When MoO₃·H₂O (P2₁) is calculated with r2SCAN+rVV10, the energy barrier for interlayer sliding is 26.85 meV/Å^2 and the interlayer sliding barrier (at the harder gap if there are two) is 26.85 meV/Å^2.